formula & symmetry & theory & remark & result \\
\hline
monoclinic Sc6GeTe5 & C2/m & r²SCAN+rVV10 & - & elongation ratio of the Wulff shape 1.02; particle flatness (Wulff model) 1.01; largest {hkl} Wulff area fraction 60 %; weighted surface energy of the Wulff shape 0.645 J/m²; 5 nm particle formation energy -1.168 eV/atom; sphericity of the Wulff shape 0.83 \\
(001) orthorhombic Eu2Ge surface & Pnma & RPBE & - & DFT (RPBE) adsorption energy for N* -0.61 eV \\
W2Mo & I4/mmm & r2SCAN & - & calculated density 16.16 g/cm3; E_hull (compound itself excluded from the hull) 2 meV/atom; density of states at the Fermi level 0.43 per eV per atom \\
rhombohedral KInO2 & R-3m & r2SCAN & - & calculated density 5.33 g/cm3; E_hull (compound itself excluded from the hull) -118 meV/atom; atomization energy per atom 4.04 eV/atom \\
monoclinic V2O2(OH)3 & Cm & r²SCAN+D4 & - & shear modulus G 56 GPa; elastic modulus (E) 141 GPa \\
orthorhombic Cu2ZnSiSe4 & - & r²SCAN+rVV10 & - & V/N 20.8 Å^3/atom \\
orthorhombic Sr3Pd2Bi3 & Cmcm & r2SCAN & - & V/N 29.1 Å^3/atom \\
(101) orthorhombic YRu2B2 surface & Fddd & r2SCAN & on (101), O next to Y, H to B and Y & kinetic barrier to dissociation of surface-bound H2O with the r2SCAN meta-GGA 0.11 eV; transition-state energy E_TS for dissociative adsorption of H2O (r²SCAN) -1.029 eV \\